Calculated properties

SiTeZr in P4/nmm, +1% biaxial strain in (100), no Poisson relaxation; PET-OMat-S+D3(BJ) (machine-learned potential); lowest optical-branch frequency at the BZ center (negative for an imaginary mode): 96.57 cm^-1
Al2CaSi2 in P-3m1; r2SCAN+rVV10 (remark: doubtful: it includes the strain energy of another functional's geometry); formation energy from the elements: -0.35 eV per atom